Simulation summary

formula, space group, system, theory, remark, result
Al at the Σ5(001) twist GB in fcc Ir, -, "solute in place of Ir, solute density per area 2.71 nm⁻²", r²SCAN, -, nearest-neighbour Al–Ir spacing (minimum) 2.47 Å; Q_Bader of solute Al 2.25 e; expansion normal to the boundary relative to the clean boundary -0.03 Å
Ga2O3, "C2/m, no. 12", "isostructural with β-Ga2O3, a > c > b, 104° between a and c, shear plane (100), shear direction [010], remaining stresses relaxed", r²SCAN, not checked against measurements; the functionals may not fail in the same way; in r2SCAN an instability sets in before the peak; the crystal gives way abruptly, engineering shear strain γ at the ideal shear strength 15.8 %
reaction chain-C6* → CCCC* + C2* on Ni-terminated δ-Ni2Si(100) (axes b < a < c), -, chain-C6: a chain of bare carbon atoms, RPBE//rev-vdW-DF2, not checked against measurements, ΔE of reaction with adsorbates at infinite separation 0.50 eV
gas-phase ion-pair formation e⁻ + SnCp → Sn⁺ + Cp⁻ + e⁻, -, -, ωB97M-V//ωB97X-D3(BJ), not checked against measurements, thermochemical threshold Eth(0 K) 7.58 eV
gas-phase reaction CoCp2 → CoCp + Cp, -, -, optB88-vdW//PBE0-D3(BJ), not checked against measurements; a ground state's spin is unsure, enthalpy change for the reaction at 298 K 391.9 kJ/mol
Ge(100) (2×1) reconstructed surface with every dimer atom capped by one H, -, "SiH3Cl adsorbed, supercell area of 1.28 nm²", r2SCAN+rVV10, -, "adsorption-induced change in cell dipole moment, positive with the positive end outward -0.12 e Å; zero-point energy (ZPE) contribution to the adsorption energy 0.02 eV; harmonic adsorption entropy at 250 °C and 1 bar -133 J/(mol K)"
isolated Sb⁰–Xe⁰ atom pair, -, "lowest state found, impact parameter b = 0, vs. Ecm", scalar-relativistic PBE0, not checked against measurements, minimum internuclear distance at a collision energy of 1 eV 2.895 Å; minimum internuclear distance at a collision energy of 3 eV 2.357 Å; minimum internuclear distance at a collision energy of 10 eV 1.977 Å; minimum internuclear distance at a collision energy of 30 eV 1.656 Å; minimum internuclear distance at a collision energy of 100 eV 1.306 Å; minimum internuclear distance at a collision energy of 300 eV 1.020 Å
O2 on O-precovered Rh(111) (6.0 O/nm²), -, A = 1.01 nm², optB88-vdW//rev-vdW-DF2, the same calculation in rev-vdW-DF2 missed its lab check on clean surfaces; an adsorbed state may be short-lived, adsorption energy difference from the bare surface (positive if weaker) 0.37 eV
amorphous InGaZnO4 quenched at 270 K/ps, -, "O atom (bonded to 2 In, 1 Ga and 1 Zn; to 1 In, 1 Ga and 1 Zn without the defect; 3.80 Å from the defect) at interstitial H (charge -1; as H on metal; nearest metals Zn at 1.6 Å, Zn at 1.8 Å, In at 2.7 Å, Zn at 3.2 Å and Zn at 3.6 Å)", LAK on r2SCAN geometries, such values missed their lab check; a learned potential made the glass; the structure isn't a minimum in HSE06; usually not the lowest form at this charge, ¹⁷O quadrupolar coupling constant C_Q 3.01 MHz
B-Nb2O5, "C2/c, no. 15", "interstitial Cu atom (Cu_i), chemical potentials referenced to the elemental phases", HSE06, a lower state may be missing; an unsure finite-size correction; not checked against measurements, ΔEf(q = +5) with the Fermi energy at the VBM -6.16 eV
wurtzite Al0.75Sc0.25N with O on 12.5% of the anion sites and compensating vacancies on 4.17% of the cation sites, -, "stress-free, one quasi-random Al34Sc12N42O6 cell", r2SCAN+rVV10, -, mean Z* of Al normal to the c axis 2.60 e; average Born effective charge of Al along the c axis 2.71 e; mean Z* of Sc normal to the c axis 3.03 e; average Born effective charge of Sc along the c axis 3.24 e; mean Z* of N normal to the c axis -2.67 e; average Born effective charge of N along the c axis -2.76 e
"otherwise H-covered Si0.75Ge0.25(001)-2×1, strained to the lattice of Si (−1.0%)", -, "reaction Ge2H6(g) → GeH3* + GeH3* (dissociative adsorption) at the two atoms of one dimer (bare Ge and bare Ge), 2.36 nm² cell", transition-state theory on r2SCAN+rVV10, this method missed its lab check on barriers; one random arrangement of the alloy, "log10 of the rate in s⁻¹ per unoccupied site for gas-phase reactant at 1 Torr crossing the barrier at 400 °C -1.1; log10 of the rate in s⁻¹ per unoccupied site for gas-phase reactant at 1 Torr crossing the barrier at 600 °C -0.4; log10 of the rate in s⁻¹ per unoccupied site for gas-phase reactant at 1 Torr crossing the barrier at 800 °C 0.1; log10 of the rate in s⁻¹ per unoccupied site for gas-phase reactant at 1 Torr crossing the barrier at 1000 °C 0.4; log10 of the surface reaction rate constant in s⁻¹, starting from the adsorbed state, at 400 °C 6.4; log10 of the surface reaction rate constant in s⁻¹, starting from the adsorbed state, at 600 °C 7.8"
InAs (space group F-43m) doped with 6.6×10²⁰ cm⁻³ Si occupying 3.7% of the In sublattice, -, "neutral dopant repeated periodically, cell clamped at the dopant-free r2SCAN+rVV10 lattice, SO coupling ignored", HSE06 on r2SCAN geometries, not checked against measurements; the sampled k-points may miss some valleys, Fermi energy measured from the bottom of the conduction band in the dopant-free host with as many added electrons and a uniform neutralizing background 1.402 eV
reaction Ti(N(CH3)2)3Cp(g) + 3 Al(CH3)3(g) → Al3Ti(s) + 3 CH3NCH2(g) + 7 C2H4(g) + 7/2 H2(g), -, -, r2SCAN+rVV10//rev-vdW-DF2, "this method missed its lab check, putting depositions too far uphill", "reaction energy (electronic) 9.82 eV; free energy of reaction, ΔGr, at 200 °C and a partial pressure of 1 bar for each gas 3.28 eV; free energy of reaction, ΔGr, at 300 °C and a partial pressure of 1 bar for each gas 2.10 eV; free energy of reaction, ΔGr, at 400 °C and a partial pressure of 1 bar for each gas 0.94 eV"
"amorphous SiO2 of ordinary density, built by bond switching", -, "one triplet O2 molecule, at one cell's bottleneck, in a ring of 7 Si and 7 O atoms, centred 2.36 Å from the nearest atom of the undisturbed glass, closest contact O to O 2.48 Å, at the transition state", r2SCAN+rVV10, the glass is a bond-switching model; the search can miss sites where the gas takes an electron or reacts, "guest harm. vib. freq. (highest, glass fixed) 1610 1/cm; ω_harm of the guest (2nd highest mode, fixed host) 280 1/cm; 3rd highest guest harmonic frequency in the frozen-host approximation 270 1/cm; harmonic wavenumber ν̃ of the 4th highest guest mode in a rigid glass matrix 150 1/cm; harmonic wavenumber ν̃ of the 5th highest guest mode in a rigid glass matrix 130 1/cm"
amorphous HfO2 with 6.7 OH per nm², -, "reaction C4H10N* + H2O → BuNH2 + OH* at a full inhibitor layer of butylamine (bound by BuNH2 + OH* → C4H10N* + H2O; 4.2 per nm²), 1.19 nm² cell", optB88-vdW//r2SCAN+rVV10, r2SCAN+rVV10 missed its lab check on layers' densities and losses; a higher saddle may lie on the way; a lower path may exist; an unconfirmed saddle; one patch of a glass that a learned potential made, reaction barrier from the adsorbed state 0.96 eV; TS energy relative to separated reactants 0.16 eV
bare Mo(110), -, "C atom (in C10H14CuO4; bonded to 3 H and C, and to Mo of the surface) of the adsorbed product of the step Cu(acac)2 → Cu(acac)* + acac*, coverage 0.89 per nm²", PBEsol ΔSCF on r2SCAN+rVV10 geometries, not checked against measurements; the product may have lower forms, "carbon 1s core-electron binding energy shift (ΔCEBE) from C bonded to 4 H in gaseous CH4, after addition of the work function of the surface without adsorbate -1.06 eV"
a-InGaO (In:Ga = 3:1), -, "O atom (neighbours Ga at 1.81 Å (which has 4 O), Ga at 1.99 Å (5 O), In at 2.10 Å (6 O)), defect-free quenched configuration #2", LAK ΔSCF on r2SCAN geometries, not checked against measurements; a learned potential made the glass, O 1s binding energy relative to the average for oxygen in the defect-free film 0.17 eV
gaseous ReO2, -, name: rhenium dioxide, ωB97X-D3(BJ), -, "ω_harm (mode 1 of 3, numbered by increasing wavenumber) 268 1/cm; ω_harm (mode 2 of 3, numbered by increasing wavenumber) 997 1/cm; ω_harm (mode 3 of 3, numbered by increasing wavenumber) 1065 1/cm"
a-In–Ga–Zn–O with cation ratio In:Ga:Zn = 1:1:2, -, "O atom (neighbours Zn at 1.99 Å (which has 4 O), In at 2.09 Å (6 O), In at 2.10 Å (6 O), Zn at 2.11 Å (3 O); 2.53 Å from the defect) at interstitial H (charge -1; as H on metal; nearest metals Zn at 1.6 Å, Zn at 1.9 Å, Zn at 2.6 Å, Ga at 2.8 Å and Zn at 3.2 Å)", r²SCAN, such values missed their lab check; a learned potential made the glass; usually not the lowest form at this charge, ¹⁷O quadrupolar coupling constant C_Q 1.76 MHz; quadrupolar asymmetry parameter ηQ 0.34
pristine W(110), -, "reaction Ru(tmm)(CO)3 → Ru(tmm)(CO)2* + CO* (Ru(tmm)(CO)3 = tricarbonyl(trimethylenemethane)ruthenium) at a full inhibitor layer of 3-hexyne (bound by hexyne → C6H9* + ½ H2; 3.4 per nm²), supercell area of 1.48 nm²", r2SCAN+rVV10, -, Bader partial charge on the reacting W atom in the transition-state structure 0.30 e; Bader partial charge on the reacting Ru atom in the transition-state structure 0.81 e; Bader partial charge on the reacting C atom in the transition-state structure 0.95 e
wurtzite-structure AlN containing 12.5 at.% zinc and 4.17 at.% molybdenum relative to total cations, -, "stress-free, Al40Zn6Mo2N48 SQS supercell, one configuration", r2SCAN+rVV10, "the gap is narrow, which makes responses unsure", longitudinal acoustic velocity along c (open circuit) 9.61 km s⁻¹
"Al0.75Sc0.25N (wurtzite), Ti content 12.5% of cation sites, compensating cation vacancies 4.17% of cation sites", -, "fully relaxed, single Al28Sc12Ti6N48 SQS, single domain", r2SCAN+rVV10, -, elastic constant C33 without internal-strain relaxation 352 GPa
"silicon (100) surface (2×1) whose dimers each carry one hydrogen atom and one OH group, with all the groups on the same side of the row", -, "Hf atom (in C12H33HfN4; bonded to 4 N, and to O of the surface) of reacted Hf(NEtMe)4 (turned into C12H33HfN4 (with H from the slab, on O)), coverage 0.42 × 10¹⁴ cm⁻²", PBEsol ΔSCF on r2SCAN+rVV10 geometries, "its lab check passed, but had no case like this; its calibration, in a metal, may not carry over; other products may be lower; less sure, as electrons probably drifted into a level that the hole pulls down; less sure for a transition metal in a compound", Hf 4f7/2 core-electron binding energy (CEBE) from the adsorbate-free substrate's vacuum level on a scale anchored to one measured line 19.72 eV